{"compound": "orthorhombic Ti3B3N", "space_group": "No. 63", "system": "(001) facet, film thickness 4.5 Å", "method": "HSE06", "remark": "doubtful: it includes the strain energy of another functional's geometry", "surface energy per unit area [J m⁻²]": 3.47}